Computed values

According to PBEsol+DMFT, B20 RuSi has a largest screened d-shell local moment in the paramagnetic phase of 0.048 μB and a largest equal-time local magnetic moment of any d shell of 1.423 μB.
According to PET-OMat-S (machine-learned potential), the (11-20) facet of Mo1 Pd3 (space group R-3m) (5.5 Å film) has a surface formation energy of 1.7 J/m^2.
At the SevenNet-l3i5 (machine-learned potential) level, a neutral Si antisite on the S site in S2 Sc3 Si1 (space group Immm) (30-atom cell, from the pure elements) shows an energy of formation of 3.2 eV.
At the PBEsol level, a thin (001)-oriented layer of Au2 Ni4 Sn7 (about 8 Å thick (on the ordered crystal's own axes), with Pb for the outermost Sn) shows a mean NN distance of 2.543 Å, a thickness d from the bottommost to the topmost atom of 7.307 Å and a nearest-neighbor distance between a substituted site and the rest of the film of 2.611 Å.